DFT results

When SrCaHf2O6 [P4/mmm] is calculated with DFT-PBE, the theoretical density is 6.895 g cm⁻³, the average nearest-neighbour interatomic distance is 2.230 Å, the unit-cell parameter a is 5.827 Å, the lattice parameter c is 4.120 Å and the mean distance d_avg of the 6 nearest atoms from the Hf site is 2.060 Å.
When TiSnSe4 [P3m1] (P3m1 order with 50% unlike pairs) is calculated with rVV10, the theoretical density is 5.288 g cm⁻³, the average nearest-neighbour interatomic distance is 2.643 Å, the unit-cell parameter a is 7.601 Å and the lattice parameter c is 12.11 Å.
We ran DFT-HSE06 on ScInAl₂N₄ [No. 156] and found that its calculated direct gap Eg,dir is 2.717 eV.
We ran DFT-PBEsol on YAg₂B₂C [No. 139] and found that its B0 is 149 GPa.